Computed values

Formula & System & Method & Remark & ΔV at s = 0.34 Å (vacuum above minus vacuum below) [V] & ΔV at s = 0.68 Å (vacuum above minus vacuum below) [V] & ΔV at s = 1.02 Å (vacuum above minus vacuum below) [V] & ΔV at s = 1.36 Å (vacuum above minus vacuum below) [V] & ΔV at s = 1.71 Å (vacuum above minus vacuum below) [V] & ΔV at s = 2.04 Å (vacuum above minus vacuum below) [V] \\
\hline
monolayer GaInS$_2$Se in the α-In$_2$Se$_3$ structure (bottom to top: S-Ga-Se-In-S) & reaction coordinate s = path length over all atoms, coherent switching at fixed lattice starting with the fourfold metal below and sixfold above, polar form: fourfold metal below & r²SCAN+rVV10 & not checked against measurements & -1.55 & -1.48 & -1.36 & -1.21 & -0.99 & -0.72 \\